Calculated properties

Task: estimate the LC-ωPBE result for a Si₂Ge≡Si• defect at the SiO2/Si0.5Ge0.5(001) interface, Si0.5Ge0.5 pseudomorphic to Si (0.8 Å into the Si0.5Ge0.5 from interface 2, total charge 0, reaction: Si• + NH3 → Si-NH2 + H) (remark: one path at one site in one model; the bonds that change differ from those named; the released atom ends up bonded, not free; not checked against measurements).
Answer: activation energy of the forward reaction 1.58 eV, activation energy of the reverse reaction 1.12 eV and reaction energy ΔEr (EFS − EIS) 0.45 eV

Q: What does r2SCAN+rVV10 on rescaled rev-vdW-DF2 geometries give for a single W_Al defect 2.9 Å beneath the Al-terminated NiAl(100) surface (remark: the same calculation in rev-vdW-DF2 missed its lab check on pure metals)?
A: The energy of segregation from the corresponding site 5.7 Å deep to this site (negative if favorable) is -0.13 eV.

Task: estimate the rev-vdW-DF2 result for an ordered monolayer of the carboxylic acid C12H22O2 (R-COOH → RCOO* + ½ H2, R = undec-10-enyl) on pristine Co(0001) (4.76 molecules/nm², 1 per cell) (remark: this kind of calculation missed its lab check).
Answer: monolayer thickness d between the uppermost atoms of the uncoated substrate and of the molecules, neglecting H 14.6 Å

Task: estimate the r²SCAN result for the (La_Al + Cu_i) complex in corundum (aluminum oxide) (charge +1, atom: Al with 6 O at 1.81 to 2.11 Å and 1 Cu at 2.17 Å, 2.2 Å from the defect).
Answer: QTAIM atomic charge of Al in the ground state 2.49 e and Bader charge difference Δq of Al (defective minus pristine crystal) -0.03 e

Task: estimate the BEEF-vdW on rev-vdW-DF2 geometries result for an ordered monolayer of the phosphonic acid C6H7O3P (R-PO(OH)2 → RPO3H* + ½ H2, R = phenyl) on pristine Pt(111) (5 molecules/nm², 2 per cell) (remark: not checked against measurements; includes a rearrangement of the surface).
Answer: energy of reaction per attached molecule starting from the unfunctionalised substrate and the gas (negative if downhill) -0.40 eV

Task: estimate the r2SCAN+rVV10 result for P42/nmc tetragonal Hf0.5Zr0.5O2, Sr on 3.12% of cation sites, compensating O vacancies on 1.56% of O sites (on a (001) polar-phase template at -1% epitaxial strain, in its own energetically favored orientation, one Zr16Hf15SrO63 quasirandom configuration) (remark: this method missed its lab check).
Answer: energy referenced to the polar Pca21 film 41.8 meV per formula unit

Task: estimate the CCSD(T)//ωB97X-D3(BJ) result for the gas-phase dissociative electron attachment e⁻ + InCl3(NCMe) → InCl2(NCMe)⁻ (as loosely held pieces) + Cl (NCMe: acetonitrile) (remark: not checked against measurements).
Answer: thermodynamic threshold (T = 0 K) 0.72 eV

Q: What does optB86b-vdW on r2SCAN geometries give for V on Si's site in MoSi2 (I4/mmm) (remark: not checked against measurements; may not be converged with the cell's size)?
A: The dissolution energy of V with elemental bulk V and Si as reference states is 1.82 eV.

Task: estimate the HSE06 on r2SCAN geometries result for an In atom (bonded to 7 O; to 6 O without the defect; 3.23 Å from the defect) at interstitial H (charge -1; as a hydroxyl; nearest metals Ga at 2.5 Å, In at 2.6 Å, In at 2.7 Å, In at 3.0 Å and In at 3.2 Å) in amorphous In-Ga-Zn oxide (In:Ga:Zn = 2:3:1) (remark: such values missed their lab check, which had only other elements; a learned potential made the glass; it may ionize in a larger cell; metals trap two of the electrons, and in HSE06 such forms are almost never as stable as charge +1; the sign means little, as η is near 1).
Answer: ¹¹⁵In C_Q -211 MHz

Q: What does TASK on r2SCAN+rVV10 geometries give for 2H-WS2 (space group P63/mmc) with Ru replacing 4.17% of the W atoms (7.7×10²⁰ cm⁻³) (layered bulk, q = 0 dopants in a periodic supercell, cell fixed at the host r2SCAN+rVV10 lattice, dopant site mm2, spin-orbit coupling not included) (remark: not checked against measurements; another form is close in energy, and other methods may prefer it)?
A: The conduction-band shift ΔEc relative to the undoped crystal, aligned at the host cores is 0.005 eV, the Bloch character retained by the conduction band edge is 80 % and the percentage contribution of ruthenium to the conduction band minimum (CBM) is 2.2 %.

Q: What does ωB97M-V/SMD//B3LYP-D4 give for the aqueous cleavage of the Ge-Se bond of GeH2(OH)-SeGeH3 (a cluster model of GeSe) by HCl (3 further explicit waters, etchant at 1 mol/L, its parts already together, associative path) (remark: this method missed its lab check)?
A: The Gibbs free energy barrier at 25 °C (largest rise from the reactants or any preceding minimum) is 57.3 kJ/mol and the log10 of the Eyring rate constant per bond (s⁻¹) at 25 °C and 1 M preassociated etchant is 2.8.

Q: What does ωB97M-V/SMD//B3LYP-D4 give for the aqueous oxidation of the Si-H bond of Si(SiH3)2(OH)-H (a cluster model of silicon) by H2SO5 (3 further explicit waters, etchant at 1 mol/L, its parts already together, multistep oxidation) (remark: this method missed its lab check)?
A: The gas-phase electronic contribution to the activation free energy at 25 °C is 23.7 kJ/mol, the contribution of implicit solvation to the free energy of activation at 25 °C is 46.7 kJ/mol, the ΔZPE term of the free-energy barrier ΔG‡ at 25 °C is -2.2 kJ/mol, the thermal enthalpy correction to ΔG‡ (excluding ZPE) at 25 °C is 1.6 kJ/mol and the ΔG‡ − ΔH‡ at 25 °C (entropic term, −TΔS‡) is 49.7 kJ/mol.

Task: estimate the G0W0@ωB97X-D3(BJ)//ωB97X-D3(BJ) result for gaseous InMe2(CF3) (name: dimethyl(trifluoromethyl)indium) (remark: not checked against measurements).
Answer: binding energy of occupied level 14 counted down from the HOMO, degenerate levels counted once 24.8 eV, binding energy of occupied level 15 counted down from the HOMO, degenerate levels counted once 24.8 eV, binding energy of occupied level 16 counted down from the HOMO, degenerate levels counted once 37.0 eV and binding energy of occupied level 17 counted down from the HOMO, degenerate levels counted once 39.7 eV

Task: estimate the PBEsol on r2SCAN geometries result for Ge migration by the vacancy mechanism in TiSi2 (Cmcm) (on Si's site, paired with a vacancy of Si, axes a < c < b) (remark: not checked against measurements; activation energies built on it missed their lab check).
Answer: migration energy in the (010) plane 0.88 eV, upper bound on the migration barrier for three-dimensional diffusion 2.00 eV and highest transition-state energy among the impurity hops, referenced to the ground-state impurity–vacancy complex 0.68 eV

Task: estimate the PBE0-D3(BJ)/SMD//B3LYP-D4 result for the aqueous cleavage of the Si-Si bond of SiH2F-SiH3 (a cluster model of silicon) by OH⁻ with N(CH3)4⁺ (3 further explicit waters, etchant at 1 mol/L, its parts already together, associative path) (remark: this method missed its lab check; the change with temperature is unreliable; rough, as its top isn't a saddle).
Answer: log10 of the Eyring rate constant per bond (s⁻¹) at 80 °C and 1 M preassociated etchant 7.8

Q: What does GGA-PBEsol give for Br at the Mo Σ3 (112) symmetric tilt GB with [1-10] tilt axis (bcc) (area per solute atom of 0.73 nm²) (remark: only its sign in r2SCAN was checked against measurements)?
A: The Δ(2γ_int) per solute atom in the Rice-Wang model, solute in the as-cleaved position (negative = embrittling) is -4.42 eV.

Task: estimate the RPBE on r2SCAN geometries result for an extra Y atom in amorphous Ti37Al27C36 (relaxed from the largest voids, mean over sites) (remark: not checked against measurements; a learned potential made the glass).
Answer: incorporation energy with respect to bulk Y -0.04 eV

Task: estimate the r²SCAN result for Al on Si's site next to interstitial H in ZrSiO4 (I41/amd) (in its lowest form at each charge) (remark: the pair may not be bound; not checked against measurements).
Answer: Ω_rel for q = -2 with EF at the valence-band maximum 9.0 Å³, relaxation volume ΔV_rel of the -2 charge state, Fermi energy at the conduction band edge 0.1 Å³, rate of change of the formation energy with equibiaxial tensile strain in (001), charge -2, Fermi level at the top of the valence band -19 meV/%, minimum ∂E_form/∂ε over orientations, uniaxial tension along [100] with lateral relaxation, charge state -2, Fermi level at Ev -21 meV/% and upper limit over orientations of the formation energy vs. tensile strain slope, uniaxial stress along [100], charge -2, Fermi energy at the valence band edge 2 meV/%

Q: What does r²SCAN give for an O vacancy with added H and F near the interface of amorphous Al2O3 on amorphous InGaZnO4 (5.1 Å into the amorphous Al2O3 from interface 1) (remark: one site in one model; a nearby site is lower; a lower state of another sort isn't counted; a lower structure may be missing; not checked against measurements)?
A: The binding energy of H and F relative to the free atoms (positive = bound), charge +2 in initial and final configurations is 9.20 eV, the binding energy relative to free H and F atoms, positive for bound, Fermi level at the valence-band edge (EF = E_VBM) of amorphous InGaZnO4 is 9.20 eV, the dissociation energy into a free H atom plus a free F atom, Fermi level at midgap of amorphous InGaZnO4 is 9.20 eV and the binding energy w.r.t. gas-phase H and F atoms, one of each (positive when bound), Fermi level at the conduction band edge of a-InGaZnO4 is 9.20 eV.

Task: estimate the rev-vdW-DF2 on r2SCAN+rVV10 geometries result for the reaction Si-H + HBr → Si-Br + H2 of one molecule with one Si-H bond in silicon-rich amorphous SiN:H containing 13 at.% hydrogen (modeled as Si52N56H16) (site-averaged over 3 representative bonds) (remark: the same calculation in r2SCAN+rVV10 missed its lab check on reaction energies; the glass is a bond-switching model).
Answer: E_products − E_reactants (free molecule and empty glass as reactants, byproduct removed to the gas phase) -0.43 eV

Q: What does HSE06 ΔSCF on r2SCAN+rVV10 geometries give for a Cl atom (in Cl3Si; bonded to Si; one of 2 alike) of reacted SiCl4 (split into Cl3Si (on S and Zn) and Cl (on Zn)) on bare zinc-blende ZnS(110) (areal coverage of 0.82 per square nanometer) (remark: not checked against measurements; other products may be lower)?
A: The Cl 2p3/2 binding energy minus that of Cl bonded to Si in gaseous SiCl4 is -1.64 eV.

Task: estimate the HSE06 on r2SCAN geometries result for a Zn atom (bonded to 4 O; 3.80 Å from the defect) at interstitial H (charge -1; as H on metal; nearest metals Zn at 1.6 Å, In at 1.9 Å, Ga at 3.4 Å, Zn at 3.5 Å and Zn at 3.5 Å) in a-InGaZnO (In:Ga:Zn = 2:1:2) (remark: such values missed their lab check; a learned potential made the glass; usually not the lowest form at this charge).
Answer: ⁶⁷Zn quadrupole coupling C_Q (eQV_zz/h) 18.6 MHz

Task: estimate the PBEsol on HSE06 geometries result for the (B_Si + Mg_Si) complex in beta-silicon nitride (charge 0, spin 1/2, about C1 symmetry, nucleus: N with 2 Si at 1.63 to 1.66 Å and 1 Mg at 1.95 Å, 2.63 Å from the atom with the most spin).
Answer: isotropic hyperfine parameter A_iso of ¹⁴N 4.49 MHz, ¹⁴N anisotropic hyperfine constant b (A∥ = a + 2b) 3.89 MHz, quadrupolar coupling constant CQ for nitrogen-14 1.11 MHz and net unpaired spin inside the atomic Voronoi polyhedron 0.076 electrons

Q: What does PBEsol ΔSCF on r2SCAN+rVV10 geometries give for a C atom (in C5H5; bonded to H and 2 C, and to Si of the surface; one of 2 alike) of the adsorbed product of the step MgCp2 → Mg(C5H5)* + C5H5* on bare Si(100), with buckled dimers (p(2×2)) (coverage 0.85 per nm²) (remark: not checked against measurements; the product may have lower forms; less sure, as electrons probably drifted into a level that the hole pulls down)?
A: The C 1s binding energy shift relative to C bonded to H, 2 C and Mg in gas-phase MgCp2 is -0.13 eV.